Formula & Space group & System & Theory & Result \\
\hline
TiLi$_{2}$Al & Fm$\bar{3}$m, No. 225 & - & LDA & density of states within about 0.2 eV of the Fermi level 0.580 states/eV per atom; mean Fermi velocity 3.330 10⁵ m/s \\
T2-MgAl$_{2}$C$_{2}$ & - & -3% [11$\bar{2}$0] uniaxial strain, lateral dimensions fixed & HSE06@PBE & computed smallest direct gap 3.834 eV \\